Simulation summary

| compound | symmetry | functional | energy of mixing ΔE$_{mix}$ (reference states: OsOCl$_2$ and OsOBr$_2$, both in space group Immm) [meV per atom] |
|---|---|---|---|
| monoclinic Os$_2$O$_2$BrCl$_3$ | C2, monoclinic | RPA@r2SCAN | -11.37 |